- TiV2W5 (space group I4/mmm): r2SCAN meta-GGA nearest neighbours (Ti–W) 2.70 Å, nearest neighbours (V–W) 2.70 Å, nearest neighbours (W–W) 2.70 Å
- Nb2RhGa3 (space group P63/mmc): r2SCAN meta-GGA nearest neighbours (Rh–Ga) 2.51 Å, nearest neighbours (Nb–Nb) 2.82 Å
- Ba2SnS4 (space group Pna21): r²SCAN+rVV10 nearest neighbours (Sn–S) 2.36 Å, nearest neighbours (Ba–S) 3.08 Å
- Ca5BC4Cl3 (space group Cmcm): r2SCAN meta-GGA nearest neighbours (C–C) 1.25 Å, nearest neighbours (B–C) 1.44 Å, nearest neighbours (Ca–C) 2.38 Å, nearest neighbours (Ca–B) 2.57 Å, nearest neighbours (Ca–Cl) 2.81 Å
- Fr2KLuI6 (space group Fm-3m): r²SCAN+rVV10 nearest neighbours (Lu–I) 2.94 Å, nearest neighbours (K–I) 3.27 Å, nearest neighbours (Fr–I) 4.40 Å
- Ag2CuMgF6 (space group P21/c): r²SCAN+U nearest neighbours (Cu–F) 1.89 Å, nearest neighbours (Mg–F) 1.97 Å, nearest neighbours (Ag–F) 2.43 Å
- ZnNiOS (space group P63mc): r2SCAN meta-GGA nearest neighbours (Zn–O) 1.86 Å, nearest neighbours (Ni–O) 2.11 Å, nearest neighbours (Zn–S) 2.34 Å
- Cs2K2CdAs2 (space group R-3m): r²SCAN+rVV10 nearest neighbours (Cd–As) 2.47 Å, nearest neighbours (K–As) 3.52 Å, nearest neighbours (Cs–As) 3.65 Å
- Sr4As2Se (space group Fd-3m): r²SCAN+rVV10 nearest neighbours (Sr–As) 3.08 Å, nearest neighbours (Sr–Se) 3.08 Å
- CeGdSi2Br2 (space group P3m1): r²SCAN+rVV10 nearest neighbours (Si–Si) 2.35 Å, nearest neighbours (Gd–Br) 2.97 Å, nearest neighbours (Ce–Br) 3.03 Å
- Rb2LiGdF6 (space group Fm-3m): r2SCAN meta-GGA nearest neighbours (Li–F) 2.09 Å, nearest neighbours (Gd–F) 2.21 Å, nearest neighbours (Rb–F) 3.04 Å
- HfMnGa2 (space group Pnma): r2SCAN meta-GGA nearest neighbours (Mn–Ga) 2.45 Å, nearest neighbours (Hf–Ga) 2.79 Å
- Cs6HBr2Cl3 (space group C2/m): r²SCAN+rVV10 nearest neighbours (Cs–H) 3.35 Å, nearest neighbours (Cs–Cl) 3.42 Å, nearest neighbours (Cs–Br) 3.54 Å
- K2CeSe3 (space group C2/m): r²SCAN+rVV10 nearest neighbours (Ce–Se) 2.87 Å, nearest neighbours (K–Se) 3.15 Å
- Hf3P (space group P42/n): r2SCAN meta-GGA nearest neighbours (Hf–P) 2.66 Å
- Cu3TiS4 (space group P-43m): r2SCAN meta-GGA nearest neighbours (Cu–S) 2.28 Å, nearest neighbours (Ti–S) 2.29 Å